Simulation summary

DFT (LDA) predicts that AlB₃P₂Sb₂ [#35] (P = 6 GPa) (remark: without LO-TO splitting) has a highest phonon wavenumber at q = 0 (without LO–TO splitting) of 668 1/cm.

DFT (PBEsol) gives the strontium ruthenium rhodium phosphide SrRuRhP₂ [#119] a basal-plane ρλ of 17.10 10⁻¹⁶ Ω m², a c-axis resistivity scaling figure of merit (ρ_0λ) of 22.09 10⁻¹⁶ Ω m², a Poisson's ratio (Voigt–Reuss–Hill average) of 0.275, a longitudinal wave speed c_L in a polycrystal of 5.010 km s⁻¹, a speed of sound (shear waves, polycrystal) of 2.790 km s⁻¹ and a Debye temperature derived from elastic moduli of 353.3 K.

BEEF-vdW predicts that the cadmium boride CdB₂ [#191] (remark: doubtful: it relaxed to a cell whose proportions differ from the given one's by over 8%) has a volume of 11.6 Å³/atom.

hybrid DFT (HSE06) predicts that the iron nickel phosphide FeNiP [#189] (under +3.6% shear between [11-20] and [0001]) (remark: doubtful) has a strain-induced change in total energy of 2.886 meV atom⁻¹ and a shear stress of 2.139 GPa.

DFT (r2SCAN) gives intermetallic IrNiCuAl₃ [#99] a calculated E_gap of 0.00 eV.

DFT (PBEsol) gives YLaRbKTe₄ [#10] (ε_biax = +0.8% in the (001) plane) a lowest ω_opt(Γ) (< 0 if imaginary) of 45.01 1/cm.

MS-PBEl gives intermetallic Ti₂CoAl₃ [#166] (P = 8 GPa) an electronic DOS in a window of about ±0.2 eV centered on the Fermi energy of 0.829 states/eV per atom.

DFT (r2SCAN) gives the magnesium cadmium zinc oxide MgCdZnO₃ [#156] (ε_biax = -1% in the (0001) plane) a unit-cell parameter a of 3.284 angstrom, a c of 8.412 angstrom, a crystallographic density D_x of 5.285 g/cm^3, an average distance from each atom to its closest neighbor of 1.993 angstrom, a shortest Cd–neighbor distance in the first coordination shell of 2.163 angstrom and a maximum first-shell Cd–neighbour separation r_max of 2.196 angstrom.

DFT (r2SCAN) predicts that the lutetium cobalt iridium germanide LuCoIrGe₂ [#119] (remark: without LO-TO splitting) has a highest phonon wavenumber at q = 0 (without LO–TO splitting) of 303 1/cm.

r2SCAN+rVV10 predicts that Zr₃Te₄Se₂ [#8] has a heat of formation of -1.23 eV atom⁻¹.

hybrid DFT (HSE06) gives Hf2N [Pnnm] (remark: doubtful: it includes the strain energy of another functional's geometry) a ΔE (vs. P-3m1 phase) of 10.52 meV atom⁻¹.

DFT (PBEsol) predicts that the lithium tantalum oxide Li₇TaO₆ [#146] (ε_biax = +1.2% in the (0001) plane) has a calculated E_gap of 4.44 eV.

r2SCAN+rVV10 predicts that Mg2Zn3O5 [Imm2] has a conduction-band effective mass of 0.28 m₀.

PET-OMat-S (machine-learned potential) gives Y2Mn4SnSi3 [Amm2] a heat of formation of -0.51 eV atom⁻¹.

MACE-MPA-0 (machine-learned potential) gives MgTiZnPt [F-43m] a heat of formation of -0.58 eV atom⁻¹.

MACE-MPA-0 (machine-learned potential) gives Ga₆N₂P₃As [#156] (ε_biax = +2% in the (0001) plane) a lowest ω_opt(Γ) (< 0 if imaginary) of 41.00 1/cm.